PuS (space group Fm-3m), Se substituting for S, 1 in 16
functional: DFT (PBEsol)
a-axis lattice constant: 5.525 Å
average bond length at the dopant site (6 nearest neighbors): 2.824 Å
relative change in mean atomic volume: 0.976 %

tetragonal NaLi$_{2}$CrO$_{4}$ (space group I$\bar{4}$2m, tetragonal), neutral point defect V$_{\mathrm{Cr}}$, 32-atom cell
functional: mTASK
remark: doubtful: the moment doesn't fit the electron count, so bands are partly filled on this k-mesh
total spin magnetic moment of the cell: 5.284 μ_B
largest single-site spin moment (m$_{max}$): 0.992 μ_B

tetragonal BaCoAuP (space group P4/nmm, tetragonal), (100) surface, 3.8 Å film
functional: DFT-LDA
DOS within ~0.2 eV of E$_{F}$: 0.432 states/eV per atom
largest single-site spin moment (m$_{max}$): 0.001 μ_B

ZrBrCl (space group P21/m)
functional: rVV10
remark: doubtful: the gap is so narrow that the bands may be inverted
conduction-band effective mass: 0.59 m₀

trigonal Sr$_{2}$Au$_{3}$Ga$_{6}$ (space group P31m, trigonal)
functional: r2SCAN meta-GGA
a-axis lattice constant: 7.875 Å
cell length c: 4.370 Å

MoCoPt14 (space group P4/mmm), neutral Co-on-Pt antisite (site 1 of 5), 32-atom cell
functional: DFT (PBEsol)
DOS within ~0.4 eV of E$_{F}$: 1.212 states/eV per atom
spin polarization ratio near the Fermi energy: -18.60 %
total spin magnetic moment of the cell: 9.702 μ_B
largest single-site spin moment (m$_{max}$): 2.119 μ_B

trigonal Sc$_{3}$SnCN (space group P$\bar{3}$m1, trigonal)
functional: DFT-LDA
DOS within ~0.4 eV of E$_{F}$: 0.352 states/eV per atom

α-WP$_{2}$, point defect Bi$_{\mathrm{W}}$, 1 in 12
functional: r2SCAN meta-GGA
a-axis lattice constant: 8.611 Å
lattice constant b: 3.299 Å
cell length c: 7.445 Å
average bond length at the dopant site (11 nearest neighbors): 2.946 Å
relative change in mean atomic volume: 4.349 %

monoclinic Hg$_{4}$Zn$_{3}$Te$_{7}$ (space group Cm, monoclinic), point defect Cu$_{\mathrm{Hg}}$ (site 4 of 4), 1 in 12
functional: r2SCAN meta-GGA
substitution energy E$_{sub}$: 0.20 eV

trigonal SrCa$_{2}$O$_{3}$ (space group P$\bar{3}$m1, trigonal), (10$\bar{1}$0) surface, 12.0 Å film
functional: sX-LDA
computed energy band gap: 1.12 eV

rhombohedral La$_{3}$YO$_{6}$ (space group R$\bar{3}$, rhombohedral), point defect Pb$_{\mathrm{Y}}$ (site 1 of 2), 1 in 4
functional: SCAN+rVV10
total spin magnetic moment of the cell: 1 μ_B
largest single-site spin moment (m$_{max}$): 0.269 μ_B

monoclinic Ti$_{2}$GeO$_{6}$ (space group C2/c, monoclinic), (110) surface, 7.7 Å film
functional: r2SCAN meta-GGA
VBM depth below vacuum: 8.36 eV

triclinic W$_{4}$O$_{6}$I$_{5}$Br$_{3}$ (space group P1, triclinic)
functional: rev-vdW-DF2
enthalpy of formation: -1.38 eV/atom

tetragonal MgMnAu$_{14}$ (space group P4/mmm, tetragonal), neutral point defect Mg$_{\mathrm{Au}}$ (site 2 of 5), 32-atom cell
functional: HSEsol
total spin magnetic moment of the cell: 9.333 μ_B
largest single-site spin moment (m$_{max}$): 4.599 μ_B

trigonal BaIrPtO$_{6}$ (space group P312, trigonal), (11$\bar{2}$0) surface, 10.6 Å film
functional: HSE06 hybrid DFT
net magnetic moment μ: 0.11 Bohr magnetons per atom

triclinic HfZr$_{2}$NbTe$_{8}$ (space group P$\bar{1}$, triclinic), neutral point defect Te$_{\mathrm{Zr}}$, 24-atom cell, from the pure elements
functional: MS-PBEl
remark: doubtful: it includes the strain energy of another functional's geometry
formation enthalpy: 3.64 eV